Simulation summary

compound; case; method; remark; equilibrium trap charge state with E_F at E_v of a-InGaZn4O7 [e]; defect charge state with the Fermi level at the conduction band edge of amorphous InGaZn4O7 [e]
V_O–2H complex near the interface of a-HfO2 on a-InGaZn4O7; 0.6 Å into the amorphous InGaZn4O7 from interface 1; r2SCAN; "one site in one model; shallow levels aren't counted; the passivant doesn't stay bonded at the defect; a nearby site is lower; a lower state of another sort isn't counted"; 4; 2
an O vacancy with added N near the interface of amorphous Al2O3 on amorphous InGaZn4O7; 0.4 Å into the amorphous Al2O3 from interface 2; r2SCAN; "one site in one model; shallow levels aren't counted"; 1; -1